Crystal & System & Functional & Remark & Quadrupole coupling C_Q of ¹¹⁵In [MHz] \\
\hline
amorphous InGaZnO4 & In atom (bonded to 5 O; to 6 O without the defect; 2.41 Å from the defect) at interstitial H (charge -1; as a hydroxyl; nearest metals Ga at 2.3 Å, In at 2.4 Å, Ga at 2.4 Å, Ga at 2.6 Å and In at 3.0 Å) & HSE06 on r2SCAN geometries & such values missed their lab check, which had only other elements; a learned potential made the glass; metals trap two of the electrons, and in HSE06 such forms are almost never as stable as charge +1; includes a lasting rearrangement of the glass & 181 \\